First-principles data

- Sn2Au2Pd (space group C2/c, no. 15), (001) facet, 6.6 Å thin film: GGA-PBEsol (remark: doubtful) N(E) within ~0.2 eV of EF 0.341 states/eV per atom
- L12 Ir3Ti (space group Pm-3m, no. 221), (311) facet, 5.8 Å thin film: GGA-PBEsol N(E) within ~0.2 eV of EF 1.008 states/eV per atom
- Ag3AuBa3, thin film exposing the (100) face, thickness t ≈ 11 Å (ordered-cell indices), Zn substitution at the outermost Ag sites: r²SCAN N(E) within ~0.2 eV of EF 0.651 states/eV per atom
- Mg4In3 (space group P63/m), (0001) surface, 13.2 Å film: GGA-PBEsol (remark: doubtful) N(E) within ~0.2 eV of EF 0.343 states/eV per atom
- Ag3Sc2Mg2 (space group R-3m, no. 166), (0001) facet, 14.2 Å thin film: r²SCAN N(E) within ~0.2 eV of EF 0.670 states/eV per atom
- Ti3Te, thin film exposing the (111) face, ~7 Å thick, outermost Ti replaced by Hf: WC N(E) within ~0.2 eV of EF 1.018 states/eV per atom
- In2Au4Sb (space group R-3m, no. 166), (10-11) facet, 15.6 Å thin film: r²SCAN N(E) within ~0.2 eV of EF 0.378 states/eV per atom
- AgPd5, thin film exposing the (010) face, ~12 Å thick, outermost Pd replaced by Au: DFT-LDA N(E) within ~0.2 eV of EF 1.078 states/eV per atom
- Mg3Sc4Ru (space group P4/mmm), (110) surface, 9.1 Å film: HSE N(E) within ~0.2 eV of EF 0.686 states/eV per atom
- Mg2La3Pt2AuIn (space group Amm2): r²SCAN N(E) within ~0.2 eV of EF 0.675 states/eV per atom
- Mo6Nb5Ti (space group Immm, no. 71), (001) facet, 20.3 Å thin film: DFT-LDA N(E) within ~0.2 eV of EF 0.865 states/eV per atom
- Zr2N (space group P-3m1, no. 164), (10-10) facet, 5.6 Å thin film: HSE N(E) within ~0.2 eV of EF 0.921 states/eV per atom
- RhMg2 (space group P-62m, no. 189), (10-10) facet, 12.9 Å thin film: rev-vdW-DF2 N(E) within ~0.2 eV of EF 0.345 states/eV per atom
- Ga2In3Mg4, thin film exposing the (110) face, thickness t ≈ 8 Å (ordered-cell indices), Cd substitution at the outermost In sites: MS1 N(E) within ~0.2 eV of EF 0.367 states/eV per atom
- SnPdAuAg (space group P3m1, no. 156): GGA-PBEsol N(E) within ~0.2 eV of EF 0.333 states/eV per atom, avg. Fermi velocity vF 7.308 10⁵ m/s, VRH shear modulus G 18.91 GPa, VRH Young's modulus 53.76 GPa, c11 122.2 GPa, c12 97.14 GPa
- InPt2SrSb (space group P21/m, no. 11), (010) facet, 9.0 Å thin film: HISS+SOC N(E) within ~0.2 eV of EF 0.410 states/eV per atom
- Sn2NiAuBa, thin film exposing the (100) face, thickness t ≈ 9 Å (ordered-cell indices), Si substitution at the outermost Sn sites: GGA-PBEsol N(E) within ~0.2 eV of EF 0.672 states/eV per atom
- AlTi2, thin film exposing the (010) face, ~9 Å thick, outermost Al replaced by Cd: r²SCAN N(E) within ~0.2 eV of EF 0.838 states/eV per atom, spin polarization near the Fermi level 7.98 %, largest local spin magnetic moment μ_spin 0.999 μ_B
- Cu2YCaGe2 (space group P-3m1, no. 164): HISS N(E) within ~0.2 eV of EF 0.317 states/eV per atom
- Hf3Ta2S2Se8 (space group Cm), sheet, 1 layer: SG4 N(E) within ~0.2 eV of EF 0.372 states/eV per atom
- Ni3Pt2 (space group I4/mmm, no. 139): HSE N(E) within ~0.2 eV of EF 0.377 states/eV per atom, spin polarization near the Fermi level -29.97 %, largest local spin magnetic moment μ_spin 1.186 μ_B
- CoRh2Ru (space group P4/mmm, no. 123), (110) facet, 3.7 Å thin film: GGA-PBEsol N(E) within ~0.2 eV of EF 1.513 states/eV per atom, spin polarization near the Fermi level -30.79 %, largest local spin magnetic moment μ_spin 1.900 μ_B
- FeHf4 (space group I4/m, no. 87): GGA-PBEsol N(E) within ~0.2 eV of EF 1.064 states/eV per atom, spin polarization near the Fermi level 4.08 %, largest local spin magnetic moment μ_spin 0.428 μ_B
- Zn2Au2Sr (space group I4/mmm, no. 139), (100) facet, 4.2 Å thin film: r²SCAN N(E) within ~0.2 eV of EF 0.386 states/eV per atom
- NiCa2 (space group Pnma, no. 62), (010) facet, 9.9 Å thin film: HSE12s N(E) within ~0.2 eV of EF 0.539 states/eV per atom
- WTa2N3 (space group P-6m2, no. 187), (11-20) facet, 8.7 Å thin film: r²SCAN N(E) within ~0.2 eV of EF 0.365 states/eV per atom
- GaRh2V (space group I4/mmm, no. 139), (100) facet, 7.8 Å thin film: r²SCAN+D3(BJ)-ATM N(E) within ~0.2 eV of EF 0.677 states/eV per atom, spin polarization near the Fermi level 9.61 %, largest local spin magnetic moment μ_spin 1.943 μ_B
- In2GeSTe2 (space group I4mm, no. 107): DFT-LDA N(E) within ~0.2 eV of EF 0.471 states/eV per atom
- Ti2Cr2C3N (space group R-3m): GGA-PBEsol N(E) within ~0.2 eV of EF 0.446 states/eV per atom, VRH shear modulus G 189.6 GPa, VRH Young's modulus 474.0 GPa, c11 573.4 GPa, c12 187.6 GPa, c13 190.8 GPa
- Ag2Pt (space group P2/m, no. 10), (100) facet, 13.9 Å thin film: HSE N(E) within ~0.2 eV of EF 0.306 states/eV per atom
- In5TiSc4 (space group P4/mmm, no. 123), (110) facet, 6.6 Å thin film: r²SCAN N(E) within ~0.2 eV of EF 0.830 states/eV per atom, spin polarization near the Fermi level -15.79 %, largest local spin magnetic moment μ_spin 1.411 μ_B
- IrNb2HfO8 (space group Cmmm, no. 65), (100) facet, 10.2 Å thin film: vdW-DF2 N(E) within ~0.2 eV of EF 0.411 states/eV per atom